crystal  case  theory  remark  result
Ge(100)-(2×1), with one H on each dimer atom  etch step (*Ge)2GeH2 + H(g) → (*Ge)GeH3 + *Ge• (H• breaking the Ge-Ge back bond; once the site has reacted with 1 H2), 1.28 nm² cell  r2SCAN+rVV10  this method missed its lab check on barriers; for an etchant aimed at that atom, though a free one may go elsewhere; no saddle was found; semilocal DFT tends to lower or remove radicals' barriers  E_act (measured from the beginning of the reaction pathway) 0.00 eV
O diffusion in bulk hcp Ti  -  PBEsol  the same calculation in r2SCAN missed its lab check  energy difference between substitutional O and the most stable state of O there 2.24 eV; energy of interstitial O above the most favourable O configuration there 0.00 eV
amorphous oxide with a metal composition of In:Ga:Zn = 1:4:1  O atom (neighbours Ga at 1.90 Å (which has 4 O), Ga at 1.99 Å (5 O), In at 2.14 Å (6 O), In at 2.60 Å (5 O); 2.51 Å from the defect) at an O vacancy (charge 0; the missing O was bonded to 1 In and 2 Ga; nearest metals Ga at 1.3 Å, In at 1.9 Å, Ga at 2.0 Å, Zn at 3.3 Å and Ga at 3.4 Å)  r2SCAN with half a core hole  such values missed their lab check; a learned potential made the glass  E_onset(with defect) − E_onset(without defect) for the same atom's O K-edge absorption -0.69 eV; ΔE_centroid (O K-edge XAS, relative to the same atom without the defect) -0.22 eV
hydroxylated m-ZrO2(-111) slab with 4.5 bridge-bonded OH per nm² of surface  surface Zr atom (bonded to 5 O, and to O of the adsorbate; 1.2 Å below the adsorbate-free surface's top heavy atom) beside intact adsorbed CF3COOH, coverage 0.75 per nm²  PBEsol ΔSCF on r2SCAN+rVV10 geometries  its lab check passed, but had no case like this; at best metastable, as a reacted form is lower; a bond of the surface opens; less sure for a transition metal in a compound  Zr 3d5/2 core-level shift with respect to the substrate line 0.32 eV